Calculated properties

| Formula | Space group | Theory | Volume [Å³ per atom] |
|---|---|---|---|
| tetragonal BaBe2As2 | I4/mmm | r²SCAN | 20 |
| tetragonal LiCuO2 | I41/a | HSEsol | 9 |
| orthorhombic ScVB4 | Cmmm | PBE | 9 |
| orthorhombic BeCrVO4 | Pnma | r²SCAN | 9 |